We ran r²SCAN-D4/SMD//B3LYP-D4 with no outer waters and a literature proton hydration energy on the aqueous half-reaction [Cu(C2H7NO)(H2O)4]²⁺ + e⁻ ⇌ [Cu(C2H7NO)(H2O)2]⁺ + 2 H2O (ligand, in any protonation state: ethanolamine) (remark: the same calculation in ωB97M-V/SMD missed its lab check; the method's mean absolute error on like measurements is 0.26 V) and found that its standard reduction potential vs. SHE is 0.15 V.
When a C atom (bonded to 3 H and C; one of 3 alike) of intact adsorbed AlEt3 on am-InGaZnO4 with a surface OH concentration of 6.9 per nm² (0.86 nm⁻² coverage) is calculated with r²SCAN+rVV10 (remark: one small patch, and a learned potential made the glass; the surface is metastable, as it has a lower form; at best metastable, as a reacted form is lower), the smallest bond length d(C–H) is 1.09 angstrom, the maximum bond distance r_max(C–H) is 1.10 angstrom, the bond distance R(C–C) is 1.54 angstrom and the Δz above the uppermost heavy atom of the adsorbate-free surface is 0.8 angstrom.
When a C atom (in C5O5W; bonded to O and W, and to 3 W of the surface; one of 2 alike) of the adsorbed product of the step W(CO)6 → W(CO)5* + CO* on bare (110)-oriented tungsten surface (0.88 nm⁻² coverage) is calculated with r²SCAN+rVV10 (remark: the product may have lower forms), the d(C–O) is 1.39 angstrom, the d(C–W) is 2.22 angstrom, the shortest C–W bond length to the surface is 2.10 angstrom, the largest C(adsorbate)–W(surface) bond distance is 2.28 angstrom and the Δz above the uppermost heavy atom of the adsorbate-free surface is 1.4 angstrom.
We ran one-shot HSE06 on r²SCAN+rVV10 orbitals and geometries on a free-standing (-111) slab of monoclinic (P21/c) HfO2 with 6 cation layers (bare, doped with 1 La for Hf and 1 F for O per 44 Å² cell, dopants in the outermost cation layer) (remark: not checked against measurements) and found that its solution energy (taking up hexagonal La2O3 and HF and giving off monoclinic HfO2 and H2O) is -2.390 eV per La.